Computed values

According to HSE06, an O vacancy with added 2 H near the interface of Si4O5N2 on Si(001) (0.3 Å into the amorphous Si4O5N2 from interface 1) (remark: one site in one model; its depth differs with its charge) has a peak single-atom spin from Hirshfeld population analysis, on Si, in the +1 charge state of 0.54 μ_B.